First-principles data

formula & symmetry & system & theory & remark & result \\
\hline
breakdown of BHOH already adsorbed on molybdenum (111) into BH* and OH* & - & - & r2SCAN+rVV10//rev-vdW-DF2 & not checked against measurements & reaction energy E$_{rxn}$, non-interacting separate adsorbates -0.16 eV \\
Si(001) with an overlayer of HfSiO$_{4}$ & - & O atom (bonded to 2 Si at 1.63 to 1.66 Å with an angle of 141°; 5.4 Å into the amorphous HfSiO4 from the interface) in a stack & r2SCAN ΔSCF on HSE06 geometries & atoms' shifts narrowly missed their lab check; one small model of the interface & O 1s BE shift (reference: mean peak position inside the amorphous HfSiO$_{4}$ film) -0.05 eV \\
wurtzite ZnO containing 16.7 at.% magnesium relative to total cations & - & (0001) film, ε$_{xx}$ = ε$_{yy}$ = +3%, single SQS cell (Zn$_{40}$Mg$_{8}$O$_{48}$), lowest unconstrained switching pathway found, 48 f.u. switched & DFT (PBEsol) & not checked against measurements & ferroelectric switching barrier 44.8 meV per formula unit \\
polar orthorhombic (Pca21) ZrO$_{2}$ with Mg on 3.12% of the cation sites and compensating vacancies on 1.56% of the O sites & - & film orientation (001), 0% biaxial strain, Zr$_{31}$MgO$_{63}$ simulation cell, one quasi-random structure & DFT-LDA & not checked against measurements & calculated energy gap (counting any defect levels) 3.6 eV \\
hydroxylated hexagonal La2O3(0001), with 10.0 OH per nm² & - & etch step *La + *OH + HBr(g) → *La-Br + H2O(g) (HBr turning OH into H2O), surface area of 1.20 nm² per cell & HSE06-D3(BJ)//r2SCAN+rVV10 & not checked against measurements; a higher saddle may lie on the way; a lower path may exist; the saddle covers only a later part of the step; the saddle may be that of another motion; the surface has many forms, and lower ones may exist; the surface is metastable, as it has a lower form & barrier height measured from the initial state of the reaction path 0.69 eV; E$_{TS}$ relative to the separated reactants -1.75 eV \\
Ag on Ta's site in amorphous TaC & - & mean over sites & DFT (r2SCAN) & not checked against measurements; a learned potential made the glass; some hops differ from the host atom's; other atoms move most in some hops; some hops don't start from their lowest state; only 2 sites gave a value; sites were chosen for an easy hop of the host's atom & ΔE$_{a}$ vs Ta self-diffusion, vacancy hop (barrier difference − binding) -1.17 eV \\
lanthanum-doped wurtzite ZnO (8.33% of the cation sites) with 4.17% compensating cation vacancies & - & zero pressure, one Zn$_{42}$La$_{4}$O$_{48}$ SQS & DFT (PBEsol) & not checked against measurements & static dielectric constant perpendicular to c at fixed strain 12.76; static relative permittivity ε$_{r}$ along c at constant strain 11.98 \\
clean GaN(11-20) & - & reaction SiH2Cl2(g) → SiH2Cl* + Cl* (dissociative adsorption; SiH2Cl goes to the N atom and Cl to the Ga atom) at two bonded surface atoms (bare Ga and bare N), 1.14 nm² cell & r2SCAN+rVV10 & this method missed its lab check on barriers; no saddle was found; the barrier from the intact adsorbed state is unknown & activation barrier (from the start of the path) 0.00 eV \\
aqueous conversion of [Mn(HO2)3(H2O)3]⁻ (octahedral, sextet, ligand bound by 2 O and 1 OH, protonated at O ×2 and coordinated O) to [Mn(HO2)2(H2O2)(OH)(H2O)]⁻ (trigonal bipyramidal, sextet, ligand bound by 2 O and 1 OH, protonated at O ×3 and coordinated O) & - & balanced by liquid water; ligand, in any protonation state: peroxide & ωB97M-V/SMD//B3LYP-D4 with 12 explicit outer waters and a learned potential's vibrations & not checked against measurements; unsure by about 10 kJ/mol & standard Gibbs energy change (ΔG°, 25 °C) 20.0 kJ mol⁻¹ \\
F-doped silicon oxide (SiOF) with 7 at.% F (amorphous Si$_{36}$F$_{8}$O$_{68}$ model) & - & reaction Si-O + NH3 → Si-NH2 + H-O of one molecule with one Si-O bond, a single typical 1.62 Å bond between the attacked Si (bound to 4 O) and the leaving O (bound to 2 Si, bond angle 150°) & rev-vdW-DF2 on r2SCAN+rVV10 geometries & the same calculation in r2SCAN+rVV10 missed its lab check on reaction energies; the glass is a bond-switching model & net reaction energy E$_{rxn}$ (reference: molecule in vacuum and empty glass matrix, negative values favorable) 0.72 eV \\
hydroxylated m-ZrO$_{2}$($\bar{1}$11) with 4.5 bridging OH/nm² & - & reaction [C4H11O3P]* + Ru(tmm)(CO)3 → [C4H11O3P]Ru(tmm)(CO)2* + CO (Ru(tmm)(CO)3 = tricarbonyl(trimethylenemethane)ruthenium) at a full inhibitor layer of butylphosphonic acid (bound by BuPO3H2 + OH* → PC4H10O3* + H2O; 4.5 per nm²), 1.33 nm² supercell, gas pressure 10 Pa & transition-state theory on rev-vdW-DF2//r2SCAN+rVV10 & not checked against measurements; an unconfirmed saddle; the reference layer relaxed to a lower form; with estimated vibrations & activation energy for reaction out of the adsorbed state from the Arrhenius equation at 250 °C 2.20 eV; log10 of the forward rate constant from the adsorbed state (s⁻¹) at 250 °C -8.0; log10 of the back-reaction rate constant in s⁻¹ at 250 °C 10.3; log10 of the reaction probability per impingement at T = 250 °C -23.9 \\
pair of neutral Mn and Au atoms in vacuum & - & lowest-lying state found, central collision (b = 0), energy in the centre-of-mass frame & scalar-relativistic PBE0 & not checked against measurements & classical turning point at 1000 eV 0.649 Å; classical turning point at 3000 eV 0.4698 Å \\
amorphous InGaZnO4 (cooled at 3 K/ps) & - & Zn atom (with a share of the trapped electrons; neighbours O at 2.01, 2.07 and 2.07 Å; nearest metal Ga at 2.40 Å; 1.41 Å from the defect) at an O vacancy holding one H (charge -1; as H on metal; the missing O was bonded to 2 In and 1 Zn; nearest metals Zn at 1.4 Å, Ga at 1.5 Å, In at 2.4 Å, Zn at 2.9 Å and Zn at 3.5 Å) & DFT (r2SCAN) & not checked against measurements; a learned potential made the glass; metals trap two of the electrons, and in HSE06 such forms are almost never as stable as charge +1; without the cell's charged background, about 0.2 eV higher per unit of positive charge; with the core hole its sign may differ & Zn 1s binding energy shift in the initial-state approximation, relative to the Zn mean in the pristine film 0.53 eV; ΔE$_{B}$(Zn 1s, initial state) with respect to the same site in the defect-free cell 0.44 eV \\
V_O containing one H in amorphous In_2Ga_3Zn_1O_x & - & average over sites & hybrid DFT (HSE06) & a learned potential made the glass; not checked against measurements; in r2SCAN it would probably ionise first at some sites & lowest activation energy for one-step transfer of H from metal to oxygen forming OH, charge +1 1.30 eV; minimum single-hop migration barrier of H among metal sites, q = +1 1.27 eV \\
gaseous MoO2I⁻ & - & triplet, anion of: iododioxomolybdenum & ωB97X-D3(BJ) & - & harmonic wavenumber of normal mode 1 of 6 in order of increasing frequency 116 cm-1; harmonic wavenumber of normal mode 2 of 6 in order of increasing frequency 118 cm-1; harmonic wavenumber of normal mode 3 of 6 in order of increasing frequency 179 cm-1; harmonic wavenumber of normal mode 4 of 6 in order of increasing frequency 321 cm-1; harmonic wavenumber of normal mode 5 of 6 in order of increasing frequency 917 cm-1; harmonic wavenumber of normal mode 6 of 6 in order of increasing frequency 988 cm-1 \\
SiH2OC(CH3)(CHC(CH3)(O)) adsorbed on Si-terminated CoSi2(111) & - & - & rev-vdW-DF2 & - & longest carbon-carbon bond length in the adsorbate 1.52 Å; longest carbon-oxygen bond length in the adsorbate 1.45 Å; intra-adsorbate O–Si bond length 1.66 Å; longest silicon-hydrogen bond length in the adsorbate 1.80 Å \\
NiSi(010) (clean surface, Pnma indexing, b = shortest axis) & - & surface Ni atom (bonded to 4 Si, and to Cl of the adsorbate; 0.2 Å above the adsorbate-free surface's top heavy atom; one of 2 alike) beside intact adsorbed SiH2Cl2, adsorbed at a surface density of 0.89 × 10¹⁴ per cm² & RPBE ΔSCF on r2SCAN+rVV10 geometries & its lab check passed, but had no case like this; the thin slab distorts; the surface is metastable, as it has a lower form; at best metastable, as a reacted form is lower & XPS chemical shift of Ni 2p3/2 from the substrate component -0.85 eV \\
α-PdCl2(110) & - & reaction Pd(NH3)* + NH3(g) → Pd(NH3)2* at a top Pd atom (originally bonded to 4 Cl), 1.55 nm² cell & RPBE//r2SCAN+rVV10 & not checked against measurements & reaction energy for uptake of the ligand -1.31 eV \\
bare Ge(100), with buckled dimers (p(2×2)) & - & C atom (bonded to 2 O and C) of intact adsorbed acetic acid, coverage 0.78 per nm² & r2SCAN ΔSCF on r2SCAN+rVV10 geometries & not checked against measurements & initial-state contribution to the C 1s core-level shift relative to C bonded to 2 O and C in gas-phase AcOH 1.98 eV \\
α-cristobalite SiO2(101) with 4.9 single silanols per nm² & - & band of the bend of OH bonded to Si (2 modes per cell) at the reacting site after the step O-H* + Si(nPr)Cl3 → O-SiCl3* + C3H8, 1.6 nm² cell & r2SCAN+rVV10 & not checked against measurements; the product may have lower forms; less sure, as it couples to atoms that were held & IR intensity per cell with the field normal to the surface 88 km/mol \\
polar Pca2₁ ZrO$_{2}$ with cation-site fractions of 3.12% Ga and 3.12% Ta & - & cell and ions relaxed to zero stress, single Zr$_{30}$GaTaO$_{64}$ SQS cell, single-domain state, 1 along the long axis, 3 along P measured from the fluorite phase & hybrid DFT (HSE06) & not checked against measurements & e$_{33}$ -1.55 C/m2; e$_{31}$ -2.49 C/m2; e$_{32}$ -1.97 C/m2; e$_{15}$ -0.41 C/m2; e$_{24}$ 0.69 C/m2 \\
silicon (Si) & No. 227 & ordered alloy formed by replacing 1 out of every 16 Si atoms with Bi, neutral Si$_{15}$Bi supercell, space group F$\bar{4}$3m, (111)[11$\bar{2}$] shear, all other stress components relaxed & HSE06 on r2SCAN geometries & not checked against measurements; another distortion may set in much earlier; earlier instabilities weren't tested & τ$_{ideal}$ (est. at r2SCAN γ$_{peak}$) 7.54 GPa \\
a shorted capacitor of polar (Pca21) Hf0.5Zr0.5O2 (001) between Si-ended CoSi2(001) electrodes & - & 10 cation planes thick, ordered alloy, fluorite-type CoSi2 strained to fit the film, abrupt single-domain model, polarization counted from cubic fluorite, planes counted from the interface that the polarization points away from & r2SCAN+rVV10 & not checked against measurements; the electrode is strained by up to 5.1% & DOS at the Fermi level in cation layer 1 0.052 per eV per cation; DOS at the Fermi level in cation layer 2 0.0058 per eV per cation; DOS at the Fermi level in cation layer 3 0.00021 per eV per cation; DOS at the Fermi level in cation layer 4 1.3e-05 per eV per cation; DOS at the Fermi level in cation layer 5 1e-06 per eV per cation; DOS at the Fermi level in cation layer 6 1.8e-06 per eV per cation \\
pristine RuAl(110) & - & S atom (bonded to O and Cl, and to Al of the surface) of intact adsorbed SOCl2, adsorbed at a surface density of 1.00 × 10¹⁴ per cm² & r2SCAN ΔSCF on r2SCAN+rVV10 geometries & its lab check passed, but had no case like this; partly dissociated, with a bond stretched by over 18%; at best metastable, as a reacted form is lower & S 2p3/2 XPS peak position on a Fermi-referenced binding-energy scale calibrated with one measured line 162.91 eV \\